An ordered monolayer of the phosphonic acid C11H25O3P (R-PO(OH)2 → RPO3H* + ½ H2, R = undecyl) on bare Co(0001) (3.17 molecules per nm², 1 per cell) was studied in r²SCAN+rVV10 on rev-vdW-DF2 geometries (remark: not checked against measurements), where its SAM formation energy per molecule vs the unfunctionalized surface and gas-phase precursor (negative if exothermic) equals -2.60 eV and its bare-substrate work function equals 5.11 eV.
Within r²SCAN on HSE06 geometries, a Ti atom occupying a Hf lattice site in ordered Hf₀.₅Zr₀.₅O₂ (No. 7) (polar orthorhombic phase, Hf and Zr in alternate (001) planes, charge +2, spin 1, about C1 symmetry, nucleus: Hf with 7 O at 2.11 to 2.22 Å, 3.28 Å from the atom with the most spin) (remark: hardly checked against measurements for such a metal; a lower, rearranged state exists; the isotropic part lacks core polarization) is found to have a ¹⁷⁷Hf Fermi contact hyperfine interaction of -7.33 MHz and an axial part (A∥ − A_iso)/2 of the ¹⁷⁷Hf hyperfine tensor of -0.28 MHz.
Substitutional Si in Au (No. 225) was studied in r²SCAN + defect scattering theory, where its Δρ0/c in the dilute limit equals 5.30 μΩ cm per at.%.
interstitial O in amorphous In-Ga-Zn oxide (In:Ga:Zn = 5:1:6) (at a site where it rests at charge 0 as a peroxide ion, with O bonded to Ga at 1.88 Å, In at 2.37 Å, and O bonded to Zn at 2.01 Å, Zn at 2.12 Å, In at 2.36 Å, Fermi level at the conduction band minimum, against ½O2) was studied in HSE06 (relaxed in HSE06) (remark: a learned potential made the glass; not checked against measurements, and a related check on crystals missed; one site in one model; includes a lasting rearrangement of the glass), where its formation energy at charge -1 equals 0.31 eV and its formation energy at charge -2 equals -0.52 eV.